First-principles data

Compound & System & Theory & Remark & Site-averaged aa component of the Ti Born effective charge tensor [e] & Mean Born charge of titanium in the b direction [e] & Site-averaged BEC of Ti along c [e] & Site-averaged aa component of the O Born effective charge tensor [e] & Mean Born charge of oxygen in the b direction [e] & Site-averaged BEC of O along c [e] \\
\hline
TiO$_{2}$ in its anatase form & (100) film at -2% biaxial strain, space group Imma, the ideal anatase cell's axes & PBEsol on r2SCAN+rVV10 geometries & not checked against measurements & 6.32 & 6.82 & 5.68 & -3.16 & -3.41 & -2.84 \\